Computed values

With SevenNet-0 (machine-learned potential), we obtain for Mg₆HgSn (P4/mmm, No. 123) a V/N of 22.1 Å³ per atom. Calculations on ZrSiO (P4/nmm, No. 129) with PBE yield a second-order elastic constant C33 of 403.4 GPa, a second-order elastic constant C44 of 94.83 GPa, a VRH Poisson's ratio of 0.234, an aggregate compressional wave velocity VP of 7.584 km s⁻¹, a polycrystalline transverse sound velocity of 4.466 km s⁻¹ and an elastic-constant Debye temperature TD of 620.4 K. With PBEsol, we obtain for CoCu₂Sn (P6̄m2, No. 187) (remark: not the ground state) an average DOS within approximately ±0.2 eV of the Fermi level of 1.272 states/eV per atom, an average Fermi velocity of 2.179 10⁵ m/s, a spin polarization P close to the Fermi level of -63.11 % and a largest local magnetic moment (spin contribution) of 1.367 μB. Calculations on Nb₆WC₂O₅ (P3m1, No. 156) with PBEsol yield a V/N of 11.7 Å³ per atom. With PBEsol, we obtain for Ta₂MoGa (Fm3̄m, No. 225) a ΔHf of 0.00 eV atom⁻¹. With r2SCAN, we obtain for TaNbAsP (Pmm2) (+1.6% uniaxial strain along [010], other dimensions held) an average DOS within approximately ±0.2 eV of the Fermi level of 0.137 states/eV per atom. With PBE, we obtain for GaAlAsSb (R3m, No. 160) a cell length a of 4.246 Å, a c of 20.76 Å, a ρ of 4.507 g/cm^3, a ⟨dNN⟩ of 2.544 Å, a shortest Ga–neighbor distance in the first coordination shell of 2.571 Å and a distance from gallium to the furthest atom in its first coordination sphere of 2.687 Å. With PBEsol, we obtain for TaAlCSi (R3m, No. 160) (remark: doubtful: it includes the strain energy of another functional's geometry) a ΔHf of -0.23 eV atom⁻¹. Calculations on hexagonal iron germanide (FM state) with TPSS yield a ΔHf of -0.15 eV atom⁻¹. Calculations on In₃GaSe₃S (P3m1, No. 156) with r2SCAN+D3(BJ) (remark: without LO-TO splitting) yield a highest optical phonon frequency at Γ of 279 cm-1. With SCAN, we obtain for Li2Be2AsSb (P-6m2) an electron effective mass of 0.25 m0. With SevenNet-0 (machine-learned potential), we obtain for FeCo9 (P-6m2) a V/N of 10.9 Å³ per atom. Calculations on SnSiO₄ (Imm2, No. 44) with HSE06@PBE yield a computed electronic band gap of 4.62 eV. Calculations on Sc2InN3 (I4/mmm) (-0.5% biaxial strain in the (001) plane) with PBE yield a lattice strain perpendicular to the (001) planes of 0.395 %. Calculations on Y2ScBN4 (P2/m) with PBEsol yield a lowest Γ-point phonon frequency excluding acoustic modes (imaginary reported as negative) of -649.8 cm-1. Calculations on ZrSi3C2Ge2 (R3m) with LDA yield a computed electronic band gap of 0.00 eV. Calculations on W₃VS₂Se₆ (P3m1, No. 156) with PBE+D3(BJ) yield a ρ of 8.290 g/cm^3, a ⟨dNN⟩ of 2.479 Å, a cell length a of 3.246 Å, a c of 25.03 Å and a mean bond length between the V site and its 6 nearest neighbours of 2.471 Å. Calculations on BaZrO₂ (R3m, No. 160) with SevenNet-0 (machine-learned potential) yield a lowest Γ-point phonon frequency excluding acoustic modes (imaginary reported as negative) of 61.49 cm-1. Calculations on Zr4CoNi3Si4 (Pm) (on the lattice of Ti4CoNi3Si4) with MS2 yield a computed electronic band gap of 0.00 eV. With PBE, we obtain for Ti₃VO₈ (Immm, No. 71) (uniaxial strain ε = +1% along [010]) a distance from oxygen to the furthest atom in its first coordination sphere of 2.012 Å and an average Poisson strain of -0.122 %. Calculations on SnHgSeTe (R3m) with r2SCAN+SOC yield an average DOS within approximately ±0.2 eV of the Fermi level of 0.400 states/eV per atom and an average Fermi velocity of 7.406 10⁵ m/s. With MACE-MPA-0 (machine-learned potential), we obtain for SrPbTiSnO₆ (Pmmm, No. 47) a V/N of 13.1 Å³ per atom. Calculations on Pb₃O₂S (P3̄m1, No. 164) with PBEsol yield an average DOS within approximately ±0.2 eV of the Fermi level of 0.028 states/eV per atom. With PBE, we obtain for SiSn (P6₃mc, No. 186) ((0001) biaxial strain, ε = +0.5%) (remark: doubtful) an avg. in-plane stress (+ = tension) of 0.830 GPa.